Computed values

With r²SCAN, we obtain for Ca4Al2Sb2Se3 [C2/m] a net magnetic moment μ of 0.0 Bohr magnetons per atom.